DFT results

1. Mg2Zn2CdS5 [Cm, No. 8]: DFT (LDA) (remark: doubtful: it includes the strain energy of another functional's geometry) ΔH_mix relative to Mg2Zn3S5 (Imm2) and Mg2Cd3S5 (Imm2) 3.782 meV per atom